Computed values

Compound & Space group & Case & Theory & Remark & Result \\
\hline
amorphous 1:4:1 indium-gallium-zinc oxide & - & O atom (bonded to 2 In, 1 Ga and 1 Zn; 3.59 Å from the defect) at interstitial H (charge -1; as H on metal; nearest metals Ga at 1.6 Å, Zn at 2.4 Å, Ga at 2.8 Å, Zn at 2.9 Å and Ga at 3.0 Å) & LAK on r²SCAN geometries & such values missed their lab check; a learned potential made the glass; usually not the lowest form at this charge & ¹⁷O quadrupolar coupling constant C_Q 1.94 MHz \\
CH3CH2OH* → CH3CHOH* + H* on Rh(111) at an hfac precoverage of 1.3 nm⁻² & - & 1.57 nm² cell, hfac: hexafluoroacetylacetonate & RPBE//rev-vdW-DF2 & not checked against measurements & surface reaction energy ΔE, each adsorbate in its own cell 0.20 eV \\
monoclinic hafnium oxide & - & Ca_Hf-Cu_i associate, charge +2, spin 1/2, about C1 symmetry, nucleus: Hf with 7 O at 2.07 to 2.18 Å, 2.07 Å from the atom with the most spin & HSE06 & the isotropic part lacks core polarization & Hf-177 isotropic HFCC -21.9 MHz; ¹⁷⁷Hf dipolar HFC A_dip (A∥ = A_iso + 2A_dip) 0.88 MHz \\
Si2Cl6 adsorbed on the Co/Si-terminated (100) surface of CoSi precovered with Co at 20.5 nm⁻² & - & 1.17 nm² cell & optB88-vdW//rev-vdW-DF2 & the same calculation in rev-vdW-DF2 missed its lab check on clean surfaces; it may split as it lands & energy of adsorption (negative = exothermic) -1.01 eV \\
amorphous Ga-Zn oxide (Ga:Zn = 2:1) & - & Ga atom (bonded to 4 O; 3.34 Å from the defect) at an O vacancy (charge 0; the missing O was bonded to 3 Ga; nearest metals Ga at 1.4 Å, Ga at 2.2 Å, Ga at 2.8 Å, Zn at 3.3 Å and Ga at 3.3 Å) & r²SCAN & such values missed their lab check; a learned potential made the glass & ⁷¹Ga quadrupolar coupling constant C_Q -18.4 MHz; electric field gradient asymmetry parameter 0.20 \\
OH-terminated α-cristobalite SiO2(101) with 4.9 single Si-OH groups per nm² & - & band of the skeletal bend at N bonded to two C and Mo (mixed with the skeletal bend at Mo bonded to three N and O; torsion of CH3 bonded to N; one mode per cell) at the reacting site before the step O-Mo(NMe2)3* → O-MoH(NMe2)2* + MeN=CH2 (earlier: Mo(NMe2)4 binds at O-H and loses NMe2 as HNMe2), 1.6 nm² cell & rev-vdW-DF2 & not checked against measurements; less sure, as it couples to atoms that were held & IR intensity per cell with the field normal to the surface 4.4 km/mol \\
H-terminated diamond(111) with a single H on every uppermost C atom & - & etch step (*C)3CH + H2O(g) + H2O(g) → (*C)3C(OH) + H2(g) + H2O(g) (H2O replacing H, with a second H2O as the proton's relay), 0.88 nm² cell & r²SCAN+rVV10 & not checked against measurements & net energy change from isolated reactants to isolated products 0.82 eV \\
Si(110) with a single hydrogen atom chemisorbed on each first-layer silicon atom & - & etch step (*Si)(*SiH)2SiH → the surface without it + SiH2(g) (SiH2 leaving, with its neighbour's H), 1.25 nm² cell & r²SCAN+rVV10 & this method missed its lab check on desorption; for the first to leave a perfect terrace & energy of reaction to form the isolated products 5.84 eV \\
magnesium oxide & - & Sc_Mg-V_Mg associate, charge +1, spin 1, about C2v symmetry, nucleus: Sc with 6 O at 2.04 to 2.18 Å, part of the defect, 4.6 Å from the atom with the most spin & r²SCAN on HSE06 geometries & transition-metal guests' couplings missed their lab check; HSE06, which gave the structure, may spread the hole too far & Fermi contact hyperfine coupling of ⁴⁵Sc -0.14 MHz; (A_∥ − a_iso)/2 for the ⁴⁵Sc nucleus 0.15 MHz \\
InGaZnO4 & P2/m & Tc on Ga's site, Ga and Zn ordered in rows, charge +1, spin 3/2, about Cs symmetry, nucleus: In with 6 O at 2.15 to 2.32 Å, 3.72 Å from the atom with the most spin & HSE06 & - & quadrupolar coupling constant C_Q of ¹¹⁵In 234 MHz; asymmetry parameter η 0.51; N↑ − N↓ in the atom's Voronoi cell 0.004 electrons; N_s↑ − N_s↓ in the atom's PAW sphere 0.001 electrons; integrated p spin density inside the atomic PAW sphere 0.002 electrons; d-orbital spin population in the atom's PAW sphere 0.001 electrons \\
rhombohedral lanthanum aluminate & - & Fe_Al center, in its lowest form at each charge & DD-r²SCAN & rough, as the host's stress is far from linear; not checked against measurements & defect relaxation volume in charge state -1 at E_F = E_VBM 10.9 Å^3; relaxation volume in charge state -1 with the Fermi level at the conduction band minimum 12.2 Å^3 \\
antipolar orthorhombic (Pbca) ZrO2 with N on 3.12% of the anion sites and Cl on 3.12% of the anion sites & - & stress-free, Zr32O60N2Cl2 cell & HSE06 on r²SCAN+rVV10 geometries & not checked against measurements & calculated band gap E_g (counting any defect levels) 4.8 eV \\
N diffusion along the coincidence interface of Ru(0001) with O-terminated α-quartz SiO2(0001) & - & matched at 13:4 surface cells, rotated by 13.9°, SiO2 strained by -0.9% and -0.9% & r²SCAN & this method missed its lab check; an idealized interface; some host atoms leave their sites in the lowest form & interstitial N migration energy along [2-1-10] 2.09 eV; interstitial N migration energy along [01-10] 2.09 eV \\
rock-salt AlN co-doped with 4.17 at.% B and 4.17 at.% La (cation basis) & - & stress-free, one quasi-random Al44B2La2N48 cell & r²SCAN+rVV10 & not checked against measurements & unit-cell dimension a 4.126 Å \\
magnesium aluminate spinel & - & Re_Al center & r²SCAN with HSE06 band edges & spin-orbit coupling matters here, and is left out; less sure for a partly filled d or f shell; the host's gap may be too narrow & (-/2-) CTL above the VBM 6.85 eV; (-/2-) CTL below the CBM 0.33 eV \\
anatase titanium dioxide & - & F_O-N_O associate, charge +1, spin 1/2, about Cs symmetry, nucleus: Ti with 4 O at 1.81 to 1.98 Å, 1 N at 2.05 Å and 1 F at 2.12 Å, 2.05 Å from the atom with the most spin & PBEsol on HSE06 geometries & this charge is never the stable one & ⁴⁷Ti isotropic hyperfine coupling constant 4.08 MHz; ⁴⁷Ti anisotropic hyperfine coupling b (A∥ = a + 2b) 0.56 MHz; ⁴⁷Ti quadrupolar coupling constant 28.7 MHz; N↑ − N↓ in the atom's Voronoi cell 0.015 electrons \\